First-principles data

Compound & Space group & Case & Theory & Adsorption energy of H by RPBE [eV] \\
\hline
Sc2Ti6TaN9 & P-31m & (11-22) surface, slab: large & RPBE & -0.32 \\